First-principles data

| compound | symmetry | case | theory | intraband plasma frequency [eV] |
|---|---|---|---|---|
| Y2Sc4SiS5 | No. 12 | wavelength: 555, thickness: 200 | PBEsol, from the optical spectrum | 4.74 |
| Ba2Ag | No. 166 | - | r2SCAN, from the optical spectrum | 2.94 |
| Ca4TlPb3 | No. 123 | - | r2SCAN, from the optical spectrum | 6.39 |
| K3C4S | No. 166 | wavelength: 1064, thickness: 10 | PBEsol, from the optical spectrum | 2.33 |
| AgAuHg | No. 156 | wavelength: 633, thickness: 10 | r2SCAN+rVV10, from the optical spectrum | 7.74 |
| NiAs-type scandium monotelluride | - | - | r2SCAN+rVV10, from the optical spectrum | 3.19 |
| CuZnSn | No. 216 | - | r2SCAN, from the optical spectrum | 8.33 |
| La4Pt3 | R-3c | - | r2SCAN, from the optical spectrum | 2.05 |
| Li2InAl | No. 166 | - | r2SCAN, from the optical spectrum | 3.23 |
| InSnSb9 | R3m | - | r2SCAN+rVV10, from the optical spectrum | 2.61 |
| SrTa4O8 | Pmm2 | - | r2SCAN, from the optical spectrum | 2.07 |
| CsCl-type VTc | - | - | r2SCAN, from the optical spectrum | 5.47 |
| Sr4Bi3Br | No. 221 | - | r2SCAN+rVV10, from the optical spectrum | 2.59 |
| In3O4 | Fd-3m | - | r2SCAN+rVV10, from the optical spectrum | 3.10 |
| Sr2LaY2Se4I2 | No. 107 | - | r2SCAN+rVV10, from the optical spectrum | 2.86 |
| Y4TaN5 | No. 87 | - | r2SCAN, from the optical spectrum | 4.59 |